Calculated properties

r2SCAN+rVV10 gives a Pca2_1 HfO2 (111) slab in vacuum (6 cation layers) (polar axis c, with 1 × (OH⁻ added on the positive face and H⁺ added on the negative face), doped with 1 Al for Hf and 1 interstitial H per 45 Å² cell, dopants in the middle layers) (remark: not checked against measurements) an average effective coordination number of Al of 5.8, an average Al bond length of 1.942 angstrom, an average q_Bader(Al) of 2.52 e, a minimum separation d_min between aluminum and hydrogen atoms of 2.16 angstrom and an average change in bond vectors far from the dopants of 0.02 angstrom.